DFT results

1. GeSi3O8 (C2/m), +2% biaxial strain in the (010) plane: r2SCAN calculated band gap 4.6 eV
2. CuAu-ordered GaAs0.5Sb0.5, +1% uniaxial strain parallel to [001]: r2SCAN calculated band gap 0.0 eV [experiment: unstrained GaAs0.5Sb0.5 (alloy, F-43m): band gap = 0.81 eV]
3. ordered In0.5Ga0.5P (Pmn2_1, No. 31), (001) biaxial strain, ε_∥ = -2.25%, ε_⊥ = 0: PBE calculated band gap 1.1 eV [experiment: unstrained In0.5Ga0.5P (alloy, F-43m): band gap = 1.9 eV (298 K, direct, random alloy (disordered Ga/In))]
4. Al3Ga2Sb2As3 (Cm, No. 8): HSE06@PBE calculated band gap 1.1 eV
5. AlB2-type HfB2 (P6/mmm), -1.6% uniaxial strain along [0001]: SCAN calculated band gap 0.0 eV [experiment: unstrained HfB2 (P6/mmm): band gap = 0 eV (a metal, no gap)]
6. Al6NiCoRu (Imm2, No. 44): PBE calculated band gap 0.0 eV
7. SnC3O8 (P3m1): PBE calculated band gap 1.3 eV
8. W3Ti3C2N4 (P3m1, No. 156): TPSS calculated band gap 0.0 eV